Calculated properties

NiCp(NO) adsorbed on Ni-terminated δ-Ni2Si(100) (axes b < a < c) precovered with 22.9 Ni per nm², 1.05 nm² cell by r2SCAN+rVV10//rev-vdW-DF2 (remark: the same calculation in rev-vdW-DF2 missed its lab check on clean surfaces; may include the slab's own magnetism) → E_ads (negative if bound) -4.01 eV
glassy LaAlO3, reaction Al-O + H2O → Al-OH + H-O of one molecule with one Al-O bond, lowest found in a search over such bonds by rev-vdW-DF2 on r2SCAN+rVV10 geometries (remark: barely checked against measurements; a learned potential made the glass; probably about 0.2 eV too low, to judge by coupled cluster on molecules; the search is unsure in glasses with a metal; the molecule may have easier ways to react; the attacked bond doesn't fully break; the energy may include a settling of the glass) → transition-state energy relative to the gas-phase molecule and pristine glass -0.08 eV
beta-Ga2O3 (C2/m), Mo on Ga's site, charge 0, spin 3/2, on the Ga site with 6 O at a mean 2.00 Å, about Cs symmetry, nucleus: Ga with 4 O at 1.83 to 1.87 Å, 3.43 Å from the atom with the most spin, mean of 2 alike by PBEsol on HSE06 geometries (remark: the isotropic part lacks core polarization) → Fermi contact term for ⁶⁹Ga 15.2 MHz, b(⁶⁹Ga) (axial hf term, A∥ = a + 2b) 0.68 MHz
a-InGaZnO (In:Ga:Zn = 4:1:1), O atom (bonded to 4 In at 2.10 to 2.22 Å), defect-free, quenched sample 5 by LAK on r2SCAN geometries (remark: such values missed their lab check; a learned potential made the glass) → C_Q(¹⁷O) -1.75 MHz
a-InZnO (In:Zn = 1:5), Zn atom (bonded to 4 O; 2.40 Å from the defect) at interstitial H (charge +1; as a hydroxyl; nearest metals Zn at 2.3 Å, Zn at 2.4 Å, Zn at 2.6 Å, Zn at 2.7 Å and Zn at 2.8 Å) by LAK on r2SCAN geometries (remark: such values missed their lab check; a learned potential made the glass; includes a lasting rearrangement of the glass) → C_Q(⁶⁷Zn) -20.1 MHz
theta-Al2O3 (C2/m), pair made of F on the O site and F on the O site (F_O–F_O), charge +1, spin 1/2, on the O site with 3 Al at a mean 1.83 Å and the O site with 3 Al at a mean 1.79 Å, about C1 symmetry, nucleus: O with 3 Al at 1.76 to 1.88 Å, 3.07 Å from the atom with the most spin by PBEsol on HSE06 geometries (remark: this charge is never the stable one) → a_iso(¹⁷O) -34.2 MHz, anisotropic ¹⁷O hyperfine coupling constant b (A∥ = a + 2b) -4.28 MHz, oxygen-17 quadrupole coupling constant (QCC) 2.80 MHz, N↑ − N↓ in the atom's Voronoi cell 0.048 electrons
a-InGaZnO (In:Ga:Zn = 3:2:1), O atom (bonded to 2 In and 1 Ga; 3.13 Å from the defect) at an O vacancy (charge 0; the missing O was bonded to 2 In and 2 Ga; nearest metals Ga at 1.7 Å, Ga at 1.8 Å, In at 2.0 Å, In at 2.4 Å and In at 3.5 Å) by r2SCAN meta-GGA (remark: such values missed their lab check; a learned potential made the glass; includes a lasting rearrangement of the glass) → C_Q(¹⁷O) 5.75 MHz, electric field gradient asymmetry parameter 0.32
layered La-doped Pca2₁ HfO2, La on 12.5% of cation sites filling adjacent cation planes ⊥ b in turn, with compensating vacancies on 3.12% of O sites, stress-free, Hf28La4O62 cell, single domain, axis 1 the long one and 3 along the polarization as counted from fluorite by DFT-LDA (remark: not checked against measurements) → piezoelectric modulus e33 -2.26 C/m2, piezoelectric modulus e31 0.43 C/m2, piezoelectric modulus e32 -1.68 C/m2, piezoelectric modulus e15 0.26 C/m2, piezoelectric modulus e24 0.69 C/m2
elementary step N2O* → NO* + N* on Mo(110) precovered with 2.3 cyclopentadienyl groups per nm², 1.75 nm² cell by RPBE//rev-vdW-DF2 (remark: not checked against measurements; an adsorbed state may be short-lived; it may split as it lands) → reaction energy relative to isolated adsorbed species, without coadsorbate interactions -1.75 eV
monoclinic (P21/c) HfO2 with Sc on 6.25% of the cation sites and compensating vacancies on 1.56% of the O sites, clamped to the polar phase's (001) plane at +3% biaxial strain, in its own lowest orientation, one quasi-random Hf30Sc2O63 cell by r2SCAN+rVV10 (remark: not checked against measurements) → energy difference from the polar Pca2_1 film, E − E_film(Pca2_1) -112.5 meV per formula unit
the reaction Rh(Me-amd)(CO)2* → Rh(Me-amd)(CO)* + CO* on Rh(111) precovered with 11.4 Al per nm², 1.57 nm² cell, Me-amd: N,N'-dimethylacetamidinate by harmonic transition-state theory on RPBE//rev-vdW-DF2 (remark: the layer has a lower arrangement that the search missed; the barrier may be far too high, as the path may not begin at the reactant's lowest pose; the surface itself rearranges; the search may have missed a lower arrangement of the layer; only an estimate, as no saddle converged; may be too fast, as any rise to the separated fragments isn't counted) → base-10 logarithm of the reactive sticking coefficient at 300 °C -0.1
an extra Ru atom in amorphous TiSi2O6, charge +3, Fermi level at mid-gap, mean over cells' lowest sites by HSE06 on r2SCAN geometries (remark: not checked against measurements; a learned potential made the glass) → solution energy relative to a free Ru atom -2.75 eV
B4 ZnO, Ir on the Zn site (Ir_Zn), net spin 2 μB at charge +1 and 3 μB at charge 0 by HISS (remark: a lower electronic state was found; such values missed their lab check) → structural relaxation energy of the q = +1 state from the atomic positions of the q = 0 state 1.68 eV
zinc-blende SiC, pair made of C on the Si site and a Si monovacancy (C_Si–V_Si), in its lowest form at each charge by r2SCAN meta-GGA (remark: the spin is unsure; not checked against measurements) → relaxation volume in charge state -1 with the Fermi level at the valence band maximum -7.3 Å³, relaxation volume of the defect with charge -1, electron chemical potential at the CBM -6.9 Å³, lowest (most negative or least positive) strain derivative of the formation energy among defect orientations, (001) biaxial tension, charge state -1, Fermi level at the valence band maximum 87 meV/%, (dE_f/dε_∥)_max over orientations, (001) biaxial strain, tension positive, q = -1, E_F = E_VBM 166 meV/%, dE_f/dε for uniaxial stress ∥ [110] (ε > 0 in tension, q = -1, E_F = E_VBM, min. over orientations) 20 meV/%, formation energy change per unit tensile strain under [110] uniaxial stress, highest value over orientations, q = -1, E_F at the valence band maximum 99 meV/%
beta-Si3N4, vanadium on the Si site, charge 0, spin 1/2, about Cs symmetry, nucleus: Si with 4 N at 1.72 to 1.74 Å, 3.05 Å from the atom with the most spin, mean of 2 alike by PBEsol on HSE06 geometries (remark: the isotropic part lacks core polarization) → isotropic ²⁹Si hyperfine parameter A_iso -27.6 MHz, b(²⁹Si) (A∥ = a + 2b) -1.18 MHz
α-quartz SiO2 (P3221), S on O's site next to interstitial Na, in its lowest form at each charge by HSE06 hybrid DFT (remark: the supercell may bias an open shell's anisotropy; depends on the cell's size; it may have changed its form; not checked against measurements) → defect level E(0/-1) − E_v, (001) biaxial strain of -2% 5.453 eV